First-principles data

## KAsO2 [Pbcm, orthorhombic], biaxial ε∥ = -1%, (100) plane
PBE0@PBE results
theoretical VBM–CBM gap: 5.74 eV

## Sr2TiN2I2 [I4/mmm, tetragonal]
r2SCANh results
theoretical VBM–CBM gap: 0.98 eV

## TaMoCN [P3m1, trigonal], +2.4% shear, axes [0001] and [1-100]
SevenNet-l3i5 (machine-learned potential) results
elastic strain energy: -1.746 meV atom⁻¹
τ: -1.812 GPa

## BaPbZr2O6 [Pmm2, orthorhombic]
DFT-LDA results
effective mass of electrons: 0.66 m_e

## Cr2PAs [Pmn21, orthorhombic], +1% [010] uniaxial strain
DFT (PBE) results
remark: doubtful
average DOS within approximately ±0.2 eV of the Fermi level: 0.961 states/eV per atom

## InAlSe3 [Cm, monoclinic]
PBE+D3(BJ) results
mean distance between the Se site and its first-shell neighbors: 2.551 Å

## TiPbS2Se2 [P3m1]
DFT-LDA results
remark: doubtful: it includes the strain energy of another functional's geometry
formation energy per atom: -0.60 eV/atom

## Ba2HgFeS4 [P4/mmm, tetragonal]
DFT (PBEsol) results
lowest zone-center optical phonon frequency (negative if imaginary): 35.47 1/cm

## Sc2Y2AlN5 [C2/m, monoclinic]
DFT-LDA results
theoretical lowest direct bandgap: 1.016 eV

## cubic BaZrO3 [Pm-3m]
DFT (PBEsol) results
remark: doubtful
low-frequency dielectric constant: 58.2
lab value: static permittivity 43 (cubic perovskite)

## SrTiO3 [P4/mbm, tetragonal], biaxial ε∥ = -0.8%, (110) plane
DFT (PBEsol) results
out-of-plane strain ε⊥ for the (110) orientation: 0.489 %

## TaZrS4 [P2/m, monoclinic]
PBE+D3(BJ) results
⟨d⟩ from the Zr site to its 6 NNs: 2.544 Å

## CrCl3, sheet, +3% biaxial strain in its plane
MS2 results
ionisation energy: 7.40 eV

## Si5C4Ge [Imm2], -1.5% biaxial strain in the (001) plane
DFT (r2SCAN) results
average DOS within approximately ±0.2 eV of the Fermi level: 0.083 states/eV per atom
average in-plane stress (tensile positive): -5.442 GPa

## HfTa5Ti4Si6 [Amm2, orthorhombic]
SevenNet-l3i5 (machine-learned potential) results
remark: without LO-TO splitting
highest optical phonon frequency at Γ: 410 1/cm

## CuCrS2 [R3m, rhombohedral], biaxially strained by +2% in the (0001) plane, cell otherwise fixed
MACE-MPA-0 (machine-learned potential) results
elastic strain energy: 8.134 meV atom⁻¹
average in-plane stress (tensile positive): 3.796 GPa

## calcite-type ScBO3 [R-3c], +2.4% shear strain between [0001] and [1-100]
SCAN results
elastic strain energy: 1.554 meV atom⁻¹
τ: 2.045 GPa

## rutile VO2 [P42/mnm, tetragonal], ferromagnetically ordered
DFT (PBE) results
formation energy per atom: -2.36 eV/atom
lab value: VO2 (tetragonal, P42/mnm): formation enthalpy -2.46 eV/atom

## PbZrO3 [P4mm], on the lattice of PbTiO3
DFT (r2SCAN) results
hole eff. mass (directional harmonic avg.): 0.450 m_e

## MnBr2 [C2/m], at 1 GPa
r2SCAN+rVV10 results
largest on-site spin moment: 4.486 Bohr magnetons
lab value: MnBr2 (trigonal, P-3m1) at ambient pressure: ordered moment 5 μB (for Mn, 1.35 K)

## CdZnTe2 [R3m], -1.5% biaxial strain in the (0001) plane
MACE-MPA-0 (machine-learned potential) results
lowest zone-center optical phonon frequency (negative if imaginary): 31.66 1/cm

## SnZnSe2 [R-3m, rhombohedral]
DFT (PBEsol) results
formation energy per atom: -0.40 eV/atom

## L12 TiPt3 [Pm-3m, cubic], biaxially strained by +1% in the (110) plane, cell otherwise fixed
DFT (PBEsol) results
remark: doubtful: the k-mesh, or the interpolation on it, may be too coarse
average DOS within approximately ±0.2 eV of the Fermi level: 0.370 states/eV per atom

## MgZnO2 [R3m, rhombohedral], biaxial ε∥ = +1.5%, (0001) plane
WC results
lowest zone-center optical phonon frequency (negative if imaginary): 129.0 1/cm

## V7SbO12 [C2/m, monoclinic]
PBE+U results
cell parameter a: 10.58 Å
b: 7.701 Å
cell length c: 7.523 Å
conventional-cell β: 134.2 °

## YSc3AlInN6 [Pmm2], +1.6% uniaxial strain along [100]
DFT (PBEsol) results
mean atomic volume: 11.7 A^3/atom

## ZrPtSn [F-43m, cubic]
PBE0 results
theoretical lowest direct bandgap: 2.843 eV

## TlAu3O2 [P-3m1, trigonal]
MACE-MPA-0 (machine-learned potential) results
remark: doubtful: it relaxed to a cell whose proportions differ from the given one's by over 8%
bulk elastic modulus: 15 GPa

## rock salt ZrC
r2SCAN+rVV10 results
bulk elastic modulus: 234 GPa
lab value: bulk modulus 209 GPa (ultrasonic)

## Ba2Bi2O5 [P21/c, monoclinic], biaxial ε∥ = +2.4%, (001) plane
DFT (r2SCAN) results
longest center-to-vertex distance in the Bi coordination polyhedron: 2.425 Å
out-of-plane strain ε⊥ for the (001) orientation: -2.127 %

## cubic GeSe
DFT (PBE) results
formation energy per atom: -0.28 eV/atom
lab value: GeSe (Pnma): formation enthalpy -50.3 kJ/mol (298.15 K, fluorine combustion calorimetry)

## HfSnSe2S2, sheet, +0.8% uniaxial strain in its plane, at right angles to a shortest lattice vector
hybrid DFT (HSE06) results
theoretical lowest direct bandgap: 1.082 eV